Calculations on a 2D slab of HfSTe (two monolayers stacked with a 180° twist, sulfur above tellurium) with SCAN yield a density of states within about 0.2 eV of the Fermi level of 0.161 states/eV per atom.
Calculations on a sheet of PbTl2GeTe2 with DFT (LDA) (remark: doubtful) yield a work function of 5.47 eV.
With DFT (r2SCAN), we obtain for V2CAs in P63/mmc a lattice constant a of 3.113 Å, a lattice constant c of 11.25 Å, a density of 6.642 g/cm³, a mean distance to the nearest neighbour of 2.187 Å and a mean distance from As to its 6 nearest neighbours of 2.530 Å. In experiments on it, a = 3.11, c = 11.3 Å (MAX phase) and the density is 6.63 g/cm³ (theoretical density from lattice parameters).
Calculations on AlGaNP in Pm ((2,2) superlattice) with DFT (PBE) yield a density of 3.736 g/cm³, a mean distance to the nearest neighbour of 2.058 Å, a lattice constant a of 7.135 Å, a lattice constant b of 3.502 Å, a lattice constant c of 10.08 Å and a β of the conventional cell of 90.84 °.